DFT results

We ran hybrid DFT (HSE06) on a Sc3Zn4Al2(010) slab (C2/m) (slab thickness = 8.6 Å) and found that its calculated band gap is 0.0 eV.
We ran r2SCAN+D3(BJ)-ATM on a Sr dopant on an Y site (Sr_Y) (next to 12 Y) in CaY3 (P-6m2) (site fraction 1/27) (remark: doubtful: it includes the strain energy of another functional's geometry) and found that its substitution energy E_sub is 0.9 eV.
When a Pd5Zn4Al(101) slab (P4/mmm) (slab thickness = 9.0 Å) is calculated with r2SCAN+SOC, the calculated band gap is 0.0 eV.
We ran DFT-PBEsol on an As dopant on an Al site (As_Al) in A15 V3Al (with 12.5% arsenic) and found that its unit-cell parameter a is 4.743 Å, its average distance from the dopant site to its 12 nearest neighbors is 2.612 Å and its relative change in volume per atom is -0.529 %.